crystal; case; method; remark; result
slab model of the orthorhombic Pca21 Hf₀.₅Zr₀.₅O₂ (001) surface (free-standing, 6 cation layers); polar axis c, Hf and Zr in alternate planes, 1×2 cell, with 2 × (OH⁻ added on the positive face and H⁺ added on the negative face), doped with 1 La for Hf and 1 interstitial H per 53 Å² cell, dopants in the middle layers; r2SCAN on r2SCAN+rVV10 geometries; "not checked against measurements; includes a lasting rearrangement of the host"; solution energy relative to hexagonal La₂O₃, H₂O and monoclinic HfO₂ 0.084 eV per La
vacuum-separated HfO₂ (001) slab containing 6 cation layers and constructed from the monoclinic structure (space group P21/c); 2×1 cell, bare, doped with 1 La for Hf and 1 interstitial H per 53 Å² cell, dopants in the middle layers; r2SCAN+rVV10; not checked against measurements; "solution energy relative to hexagonal La₂O₃, H₂O and monoclinic HfO₂ 0.948 eV per La; magnitude of the doping-induced change in the vacuum-level step 0.22 eV"